Calculated properties

With HSE12, we obtain for AgCuZnSiSe4 (space group I-4) a lowest optical phonon at the zone centre (negative if imaginary) of 52.42 cm⁻¹. Calculations on Ta2WTiC4 (tantalum tungsten titanium carbide) (space group No. 65) with MACE-MPA-0 (machine-learned potential) yield a bulk modulus of 349 GPa. Calculations on SrNi2Si (space group Pmmn) with PET-OMat-S (machine-learned potential) (remark: without LO-TO splitting) yield a top optical phonon of 391 cm-1. Calculations on Ag2LaPtGa (space group I4mm) with PBEsol (remark: without LO-TO splitting) yield a top optical phonon of 229 cm-1. With r²SCAN, we obtain for the Cu-Au-Sn compound CuAuSn (space group No. 139) (remark: without LO-TO splitting) a top optical phonon of 172 cm-1. Calculations on WMoRu2 (space group P4/mmm) with SOGGA (remark: without LO-TO splitting) yield a top optical phonon of 226 cm-1. Calculations on MgSiSb2 (space group Pna21) with optB88-vdW yield a volume of 32 Å³/atom. With r²SCAN+SOC, we obtain for the Sn-Cu-In compound Sn3Cu2In (space group No. 187) a calculated band gap of 0.0 eV. Calculations on Ag2HgGeS4 (space group No. 121) with r²SCAN (remark: without LO-TO splitting) yield a top optical phonon of 371 cm-1. Calculations on Zr2CO (space group No. 166) (uniaxial strain ε = +1% along [0001]) with SevenNet-0 (machine-learned potential) yield a volume of 13 Å³/atom. With AM05, we obtain for TaP (space group R3m) a volume of 16 Å³/atom. With HISS, we obtain for the Ta-Zr-Cr-Mo compound TaZrCrMo3 (space group No. 160) a volume of 17 Å³/atom.